Simulation summary

Compound	Space group	Case	Functional	Result
Sm<sub>16</sub>WZn<sub>7</sub>Sb<sub>32</sub>	I-42m	-	r2SCAN+rVV10	bulk modulus B<sub>0</sub> 65 GPa
β-Sr2SiO4	P21/c	-	r2SCAN+rVV10	calculated electronic band gap 5.42 eV
KAg<sub>7</sub>Cd<sub>4</sub>Ge<sub>4</sub>S<sub>16</sub>	P1	-	DFT-r2SCAN	volumetric mass density 4.51 g/cm³; signed distance to the hull of all other phases (positive above) 29 meV per atom; E<sub>coh</sub> per atom 3.24 eV atom⁻¹
Li<sub>2</sub>NiSiO<sub>4</sub>	Pmn2<sub>1</sub>	neutral oxygen-site vacancy, oxygen-rich environment	DFT-r2SCAN	formation energy 5.38 eV